Calculated properties

Calculations on gaseous Mo(acac)3 (name: tris(acetylacetonato)molybdenum) with G0W0@ωB97X-D3(BJ)//ωB97X-D3(BJ) (remark: not checked against measurements) yield an ionisation energy of occupied level 19, counted from the highest, degenerate levels grouped of 15.0 eV, an ionisation energy of occupied level 20, counted from the highest, degenerate levels grouped of 15.9 eV, an ionisation energy of occupied level 21, counted from the highest, degenerate levels grouped of 16.1 eV, an ionisation energy of occupied level 22, counted from the highest, degenerate levels grouped of 16.3 eV, an ionisation energy of occupied level 23, counted from the highest, degenerate levels grouped of 17.1 eV and an ionisation energy of occupied level 24, counted from the highest, degenerate levels grouped of 17.7 eV.
With G0W0@ωB97X-D3(BJ)//ωB97X-D3(BJ), we obtain for gaseous Ni(EtCp)H (name: (ethylcyclopentadienyl)hydridonickel) (remark: not checked against measurements) an ionisation energy of occupied level 19, counted from the highest, degenerate levels grouped of 13.1 eV, an ionisation energy of occupied level 20, counted from the highest, degenerate levels grouped of 13.3 eV, an ionisation energy of occupied level 21, counted from the highest, degenerate levels grouped of 13.4 eV, an ionisation energy of occupied level 22, counted from the highest, degenerate levels grouped of 13.8 eV, an ionisation energy of occupied level 23, counted from the highest, degenerate levels grouped of 13.8 eV and an ionisation energy of occupied level 24, counted from the highest, degenerate levels grouped of 13.9 eV.
With G0W0@ωB97X-D3(BJ)//ωB97X-D3(BJ), we obtain for gaseous Ni(EtCp)(OH) (name: (ethylcyclopentadienyl)(hydroxo)nickel) (remark: not checked against measurements) an ionisation energy of occupied level 19, counted from the highest, degenerate levels grouped of 13.5 eV, an ionisation energy of occupied level 20, counted from the highest, degenerate levels grouped of 13.6 eV, an ionisation energy of occupied level 21, counted from the highest, degenerate levels grouped of 13.7 eV, an ionisation energy of occupied level 22, counted from the highest, degenerate levels grouped of 13.9 eV, an ionisation energy of occupied level 23, counted from the highest, degenerate levels grouped of 13.9 eV and an ionisation energy of occupied level 24, counted from the highest, degenerate levels grouped of 13.9 eV.
Calculations on gaseous BMe2(dmae) (name: (2-dimethylaminoethoxy)dimethylborane) with G0W0@ωB97X-D3(BJ)//ωB97X-D3(BJ) (remark: not checked against measurements) yield an ionisation energy of occupied level 19, counted from the highest, degenerate levels grouped of 21.1 eV, an ionisation energy of occupied level 20, counted from the highest, degenerate levels grouped of 21.5 eV, an ionisation energy of occupied level 21, counted from the highest, degenerate levels grouped of 22.1 eV, an ionisation energy of occupied level 22, counted from the highest, degenerate levels grouped of 24.0 eV, an ionisation energy of occupied level 23, counted from the highest, degenerate levels grouped of 29.4 eV and an ionisation energy of occupied level 24, counted from the highest, degenerate levels grouped of 30.7 eV.
Calculations on gaseous Ni(NMe2) (name: (dimethylamido)nickel) with G0W0@ωB97X-D3(BJ)//ωB97X-D3(BJ) (remark: not checked against measurements) yield an ionisation energy of occupied level 19, counted from the highest, degenerate levels grouped of 26.6 eV.
With G0W0@ωB97X-D3(BJ)//ωB97X-D3(BJ), we obtain for gaseous Ni(dmae)2 (name: bis(2-dimethylaminoethoxo)nickel) (remark: not checked against measurements) an ionisation energy of occupied level 19, counted from the highest, degenerate levels grouped of 14.6 eV, an ionisation energy of occupied level 20, counted from the highest, degenerate levels grouped of 14.9 eV, an ionisation energy of occupied level 21, counted from the highest, degenerate levels grouped of 15.8 eV, an ionisation energy of occupied level 22, counted from the highest, degenerate levels grouped of 16.6 eV, an ionisation energy of occupied level 23, counted from the highest, degenerate levels grouped of 19.1 eV and an ionisation energy of occupied level 24, counted from the highest, degenerate levels grouped of 20.7 eV.
With G0W0@ωB97X-D3(BJ)//ωB97X-D3(BJ), we obtain for gaseous IrF2Cl2 (name: dichlorodifluoroiridium) (remark: not checked against measurements) an ionisation energy of occupied level 19, counted from the highest, degenerate levels grouped of 16.6 eV, an ionisation energy of occupied level 20, counted from the highest, degenerate levels grouped of 17.3 eV, an ionisation energy of occupied level 21, counted from the highest, degenerate levels grouped of 17.8 eV, an ionisation energy of occupied level 22, counted from the highest, degenerate levels grouped of 18.2 eV, an ionisation energy of occupied level 23, counted from the highest, degenerate levels grouped of 18.7 eV and an ionisation energy of occupied level 24, counted from the highest, degenerate levels grouped of 25.6 eV.